DFT results

Task: estimate the LAK on r²SCAN geometries result for an O atom (bonded to 1 In, 1 Ga and 2 Zn; 2.78 Å from the defect) at an O vacancy (charge 0; the missing O was bonded to 1 In and 2 Ga; nearest metals Ga at 1.7 Å, In at 2.0 Å, Ga at 2.1 Å, Ga at 3.0 Å and Zn at 3.3 Å) in amorphous InGaZnO4 (cooled at 270 K/ps) (remark: such values missed their lab check; a learned potential made the glass).
Answer: quadrupole coupling C_Q of ¹⁷O 1.76 MHz